First-principles data

Calculations on an O atom (of a hydroxyl; neighbours Zn at 2.12 Å (which has 4 O), Zn at 2.13 Å (4 O), In at 2.21 Å (6 O); H at 0.996 Å; 1.0 Å from the defect) at interstitial H (charge +1; as a hydroxyl; nearest metals Zn at 2.5 Å, In at 2.6 Å, Zn at 2.6 Å, In at 2.8 Å and In at 3.0 Å) in low-density non-crystalline InGaZnO$_4$ (mass density 4.75 g/cm³) (convolved with a 1 eV broadening function, energies calibrated on the observed peak of ZnO) with r2SCAN with a full core hole (remark: not checked against measurements; a learned potential made the glass) yield a peak cross-section of the O K-edge absorption (1st of 3 peaks) of 0.58 Mb, a peak cross-section of the O K-edge absorption (2nd of 3 peaks) of 1.42 Mb and a peak cross-section of the O K-edge absorption (3rd of 3 peaks) of 0.79 Mb.